DFT results

* In_Si in the surface plane of C54-TiSi2(111) (Si termination), a < b < c setting: rev-vdW-DF2 (remark: the clean surface is partly reconstructed) height of the indium atom over the uppermost atoms of the pristine surface 0.68 Å, off-site displacement of In 0.72 Å, nearest In–Si separation 2.83 Å, nearest In–Ti separation 2.87 Å, Bader charge on In 0.04 e, maximum displacement of the host atoms 0.21 Å
* In in place of one Rh atom 5.2 Å below the Rh(110) surface: rev-vdW-DF2 height of the indium atom over the uppermost atoms of the pristine surface -5.23 Å, off-site displacement of In 0.00 Å, nearest In–Rh separation 2.69 Å, Bader charge on In 0.73 e, maximum displacement of the host atoms 0.12 Å
* In in place of one Nb atom 3.3 Å below the Si-terminated NbSi2(10-12) surface: rev-vdW-DF2 height of the indium atom over the uppermost atoms of the pristine surface -3.01 Å, off-site displacement of In 0.29 Å, nearest In–Si separation 2.75 Å, nearest In–Nb separation 3.14 Å, Bader charge on In 0.36 e, maximum displacement of the host atoms 0.80 Å
* In in place of one Ni atom 2.1 Å below the Al/Ni-terminated NiAl(110) surface: rev-vdW-DF2 (remark: metastable, as a structure with a displaced host atom lies over 1 eV lower) height of the indium atom over the uppermost atoms of the pristine surface -1.89 Å, off-site displacement of In 0.25 Å, nearest In–Al separation 2.64 Å, nearest In–Ni separation 2.67 Å, Bader charge on In -0.64 e, maximum displacement of the host atoms 0.46 Å
* one In-for-Si substitution 2.5 Å deep in tetragonal WSi2(112) with Si termination: rev-vdW-DF2 (remark: metastable, as a structure with a displaced host atom lies over 1 eV lower) height of the indium atom over the uppermost atoms of the pristine surface -2.43 Å, off-site displacement of In 0.11 Å, nearest In–Si separation 2.64 Å, nearest In–W separation 2.71 Å, Bader charge on In 0.23 e, maximum displacement of the host atoms 0.54 Å
* one In atom filling a monovacancy 4.6 Å beneath the Ta(110) surface: rev-vdW-DF2 height of the indium atom over the uppermost atoms of the pristine surface -4.55 Å, off-site displacement of In 0.03 Å, nearest In–Ta separation 2.94 Å, Bader charge on In -0.55 e, maximum displacement of the host atoms 0.13 Å
* In in place of one Ni atom in the top plane of the ferromagnetic Ni(111) surface: rev-vdW-DF2 height of the indium atom over the uppermost atoms of the pristine surface 0.70 Å, off-site displacement of In 0.70 Å, nearest In–Ni separation 2.60 Å, Bader charge on In 0.41 e, change in the slab's magnetic moment -1.8 μB, maximum displacement of the host atoms 0.04 Å
* In in place of one Co atom in the top plane of the ferromagnetic Co(0001) surface, In does not stay on-site when relaxed: rev-vdW-DF2 height of the indium atom over the uppermost atoms of the pristine surface 0.85 Å, off-site displacement of In 0.85 Å, nearest In–Co separation 2.66 Å, Bader charge on In 0.26 e, change in the slab's magnetic moment -2.4 μB, maximum displacement of the host atoms 0.05 Å
* In substituting for one Al atom at a depth of 4.0 Å in Al-terminated Al3Ta(110): rev-vdW-DF2 height of the indium atom over the uppermost atoms of the pristine surface -3.93 Å, off-site displacement of In 0.04 Å, nearest In–Ta separation 2.77 Å, nearest In–Al separation 2.89 Å, Bader charge on In -0.54 e, maximum displacement of the host atoms 0.12 Å
* In in place of one Ru atom 0.7 Å below the Ru(10-10) surface, In relaxes off the site: rev-vdW-DF2 height of the indium atom over the uppermost atoms of the pristine surface 0.61 Å, off-site displacement of In 1.30 Å, nearest In–Ru separation 2.70 Å, Bader charge on In 0.37 e, maximum displacement of the host atoms 0.10 Å
* In occupying a single Ru vacancy in CsCl-type RuSi, 2.2 Å below the mixed Ru–Si termination of the (110) surface: rev-vdW-DF2 height of the indium atom over the uppermost atoms of the pristine surface -2.00 Å, off-site displacement of In 0.21 Å, nearest In–Si separation 2.68 Å, nearest In–Ru separation 2.72 Å, Bader charge on In 0.48 e, maximum displacement of the host atoms 0.49 Å
* substitutional In atom in the top layer of W(110): rev-vdW-DF2 height of the indium atom over the uppermost atoms of the pristine surface 0.72 Å, off-site displacement of In 0.72 Å, nearest In–W separation 2.91 Å, Bader charge on In -0.02 e, maximum displacement of the host atoms 0.08 Å
* In substituting for one Ir atom 0.7 Å beneath the stepped Ir(211) surface, In does not stay on-site when relaxed: rev-vdW-DF2 height of the indium atom over the uppermost atoms of the pristine surface 0.03 Å, off-site displacement of In 0.80 Å, nearest In–Ir separation 2.78 Å, Bader charge on In 0.72 e, maximum displacement of the host atoms 0.07 Å
* In_Ti defect 1.3 Å beneath the Al-terminated (110) surface of Al3Ti, In does not stay on-site when relaxed: rev-vdW-DF2 (remark: not fully relaxed) height of the indium atom over the uppermost atoms of the pristine surface 0.15 Å, off-site displacement of In 1.40 Å, nearest In–Al separation 2.81 Å, Bader charge on In -0.61 e, maximum displacement of the host atoms 0.35 Å
* In in place of one Si atom 4.2 Å below the Si-terminated MnP-type RhSi(011) surface, axes b < a < c: rev-vdW-DF2 height of the indium atom over the uppermost atoms of the pristine surface -4.20 Å, off-site displacement of In 0.11 Å, nearest In–Rh separation 2.57 Å, nearest In–Si separation 2.78 Å, Bader charge on In 0.60 e, maximum displacement of the host atoms 0.30 Å
* In in place of one Si atom 0.3 Å below the Ni/Si-terminated NiSi(111) surface, axes b < a < c: rev-vdW-DF2 height of the indium atom over the uppermost atoms of the pristine surface 0.21 Å, off-site displacement of In 0.54 Å, nearest In–Ni separation 2.52 Å, nearest In–Si separation 2.71 Å, Bader charge on In 0.40 e, maximum displacement of the host atoms 0.20 Å
* In in place of one Cu atom 1.2 Å below the Cu(110) surface: rev-vdW-DF2 height of the indium atom over the uppermost atoms of the pristine surface -0.47 Å, off-site displacement of In 0.69 Å, nearest In–Cu separation 2.60 Å, Bader charge on In 0.35 e, maximum displacement of the host atoms 0.41 Å
* one In atom filling a monovacancy 2.1 Å beneath the Mo(110) surface: rev-vdW-DF2 height of the indium atom over the uppermost atoms of the pristine surface -2.11 Å, off-site displacement of In 0.01 Å, nearest In–Mo separation 2.80 Å, Bader charge on In -0.02 e, maximum displacement of the host atoms 0.18 Å
* In in place of one Al atom 4.7 Å below the Al-terminated θ-CuAl2(001) surface: rev-vdW-DF2 height of the indium atom over the uppermost atoms of the pristine surface -4.66 Å, off-site displacement of In 0.10 Å, nearest In–Cu separation 2.67 Å, nearest In–Al separation 2.80 Å, Bader charge on In -0.13 e, maximum displacement of the host atoms 0.18 Å
* substitutional In at the Al site 4.3 Å below the Al/Rh-terminated RhAl(110) surface: rev-vdW-DF2 height of the indium atom over the uppermost atoms of the pristine surface -4.29 Å, off-site displacement of In 0.03 Å, nearest In–Rh separation 2.63 Å, nearest In–Al separation 3.01 Å, Bader charge on In 0.59 e, maximum displacement of the host atoms 0.12 Å
* In substituting for one Si atom at a depth of 4.5 Å in Si-terminated IrSi(011), unit cell with b < a < c: rev-vdW-DF2 (remark: a whole plane shifted sideways, so it may depend on the slab's size) height of the indium atom over the uppermost atoms of the pristine surface -4.46 Å, off-site displacement of In 0.43 Å, nearest In–Ir separation 2.61 Å, nearest In–Si separation 2.88 Å, Bader charge on In 0.73 e, maximum displacement of the host atoms 0.60 Å
* In in place of one Pd atom 2.3 Å below the Pd(111) surface: rev-vdW-DF2 height of the indium atom over the uppermost atoms of the pristine surface -2.17 Å, off-site displacement of In 0.09 Å, nearest In–Pd separation 2.77 Å, Bader charge on In 0.86 e, maximum displacement of the host atoms 0.08 Å